DFT results

Calculations on CoNiCu₂ [I4̄m2] with EAM (force field) (remark: without LO-TO splitting) yield a highest-frequency Γ mode without LO–TO splitting of 301 cm⁻¹. With PET-OMAD-S (machine-learned potential), we obtain for BeAg₂TiS₄ [I4̄2m] (remark: without LO-TO splitting) a highest-frequency Γ mode without LO–TO splitting of 481 cm⁻¹. Calculations on LiAlSn2O6 [R3] with rigid-ion Morse (force field) (remark: without LO-TO splitting) yield a highest-frequency Γ mode without LO–TO splitting of 829 cm⁻¹. Calculations on SrMg₂N₂ [P3̄m1] (+1% biaxial strain in the (0001) plane) with DFT-PBEsol (remark: without LO-TO splitting) yield a highest-frequency Γ mode without LO–TO splitting of 481 cm⁻¹. With DFT-PBEsol, we obtain for Al2Ga2NAs3 [Cm] (remark: without LO-TO splitting) a highest-frequency Γ mode without LO–TO splitting of 520 cm⁻¹. With rVV10, we obtain for Zr2S3Te [P3m1] (+1% biaxial strain in the (0001) plane, other dimensions held) (remark: without LO-TO splitting) a highest-frequency Γ mode without LO–TO splitting of 306 cm⁻¹. With HSE06+D3(BJ), we obtain for WMoS₃Te [P3m1] (remark: without LO-TO splitting) a highest-frequency Γ mode without LO–TO splitting of 489 cm⁻¹. With SevenNet-0 (machine-learned potential), we obtain for BeGeN2 [I-42d] (remark: without LO-TO splitting) a highest-frequency Γ mode without LO–TO splitting of 722 cm⁻¹. With DFT-PBEsol, we obtain for Ga₃N₂As [P3m1] (+2% biaxial strain in the (10-10) plane) (remark: without LO-TO splitting) a highest-frequency Γ mode without LO–TO splitting of 612 cm⁻¹. With rVV10, we obtain for SnHfV₂S₈ [P2/m] (remark: without LO-TO splitting) a highest-frequency Γ mode without LO–TO splitting of 332 cm⁻¹. Calculations on CaAl₂TiO₆ [R3̄] with PET-OMat-S (machine-learned potential) (remark: without LO-TO splitting) yield a highest-frequency Γ mode without LO–TO splitting of 648 cm⁻¹. With DFT-PBEsol, we obtain for Li₂CdGeS₂Te₂ [Fmm2] (remark: without LO-TO splitting) a highest-frequency Γ mode without LO–TO splitting of 414 cm⁻¹. Calculations on tetragonal hafnium dioxide (-1% uniaxial strain along [110]) with DFT (r2SCAN) (remark: without LO-TO splitting) yield a highest-frequency Γ mode without LO–TO splitting of 684 cm⁻¹. When unstrained HfO2 (monoclinic, P21/c) is measured, the highest zone-centre phonon is 774 cm⁻¹ (highest Raman-active mode, Raman spectroscopy). Calculations on PdAu5 [Cmmm] (on the lattice of NiAu5) with DFT (r2SCAN) (remark: without LO-TO splitting) yield a highest-frequency Γ mode without LO–TO splitting of 176 cm⁻¹. Calculations on SrCaCdAsSb [Cmc2₁] (-2% uniaxial strain along [100]) with MACE-MPA-0 (machine-learned potential) (remark: without LO-TO splitting) yield a highest-frequency Γ mode without LO–TO splitting of 199 cm⁻¹. With DFT (r2SCAN), we obtain for BaSrCa₂O₂Se₂ [P3m1] (on the lattice of BaSrCa2O2S2) (remark: without LO-TO splitting) a highest-frequency Γ mode without LO–TO splitting of 581 cm⁻¹. With DFT-PBEsol, we obtain for CoZn5 [R32] (remark: without LO-TO splitting) a highest-frequency Γ mode without LO–TO splitting of 240 cm⁻¹. Calculations on famatinite-type Cu₃AsSe₄ (+1.5% shear strain between [110] and [001]) with DFT-PBEsol (remark: without LO-TO splitting) yield a highest-frequency Γ mode without LO–TO splitting of 224 cm⁻¹. With PET-MAD-S 1.6+D3(BJ) (machine-learned potential), we obtain for LaAt₃ [Cmcm] (remark: without LO-TO splitting) a highest-frequency Γ mode without LO–TO splitting of 127 cm⁻¹. With PET-OMat-S (machine-learned potential), we obtain for In2GaPAs2 [P3m1] (remark: without LO-TO splitting) a highest-frequency Γ mode without LO–TO splitting of 301 cm⁻¹. Calculations on InAlO3 [R-3] with PET-OMAD-S (machine-learned potential) (remark: without LO-TO splitting) yield a highest-frequency Γ mode without LO–TO splitting of 662 cm⁻¹. With hybrid DFT (HSE06), we obtain for BeIn₂SnAs₂P₂ [C2] (at 3 GPa) (remark: without LO-TO splitting) a highest-frequency Γ mode without LO–TO splitting of 572 cm⁻¹. With hybrid DFT (HSE06), we obtain for BaMnZnF₆ [P312] (remark: without LO-TO splitting) a highest-frequency Γ mode without LO–TO splitting of 421 cm⁻¹. With DFT (r2SCAN), we obtain for Zn₃Mg₃Se₅Te [P3m1] (remark: without LO-TO splitting) a highest-frequency Γ mode without LO–TO splitting of 343 cm⁻¹.